DFT results

According to PBEsol, Ag_Ni at the Σ5 (310)[001] STGB of CsCl-type NiAl (solute concentration at the boundary of 1 atom/0.78 nm²) (remark: not checked against measurements) has a segregation energy from a substitutional site in bulk NiAl (negative if bound) (most stable site) of -0.73 eV.